At the ωB97X-D3(BJ) level, the gas-phase ligand exchange InHCl2 + BH3 → InH2Cl + BH2Cl shows a In-Cl distance (reacting bond in the first reactant) of 2.30 Å, a In-Cl Mayer bond order (reacting bond in the first reactant) of 1.02, a Hirshfeld charge on the In in the first reactant of 0.62 e, a B-H distance (reacting bond in the second reactant) of 1.20 Å, a B-H Mayer bond order (reacting bond in the second reactant) of 0.98 and a Hirshfeld charge on the B in the second reactant of 0.18 e.